formula	symmetry	case	functional	remark	substitution energy [eV]
ZrS2I2	-	Se_I defect in a sheet, 1 out of 12	r²SCAN+D3(BJ)	doubtful: it includes the strain energy of another functional's geometry	1.6
MgCd5S4Te2	Cm	Au substituting for Cd (site 3 of 5), 1 in 15	PBEsol	doubtful	1.6
Co2AlSi2	P-3m1	Sb_Si defect, 1 out of 18	HSE06	doubtful: it includes the strain energy of another functional's geometry	1.5
Ti2CrZn	P4/mmm	Mo_Ti defect, 1 out of 16	PET-OMat-S (machine-learned potential)	-	0.3
InGaAl2O6	R-3	Sn_In defect, 1 out of 4	HSE06	-	2.4
ThSi2-type YSi2	I41/amd	Cd_Si defect, 1 out of 20	PET-OMAD-S (machine-learned potential)	-	0.3
CaYAgCu	F-43m	Pb substituting for Ag, 1 in 8	PBEsol	doubtful	-0.7
Ru2NiB2	P4/mbm	Pt_Ni defect, 1 out of 8	HSE06	doubtful: it includes the strain energy of another functional's geometry	0.8